{"formula": "amorphous indium zinc oxide with an atomic In:Zn ratio of 1:1", "case": "O atom (neighbours Zn at 1.92 Å (which has 4 O), In at 2.10 Å (5 O), In at 2.25 Å (7 O)), pristine, quenched model 7", "xc": "r2SCAN ΔSCF", "remark": "not checked against measurements; a learned potential made the glass", "EB(O 1s) − ⟨EB(O 1s, defect-free film)⟩ [eV]": -0.30}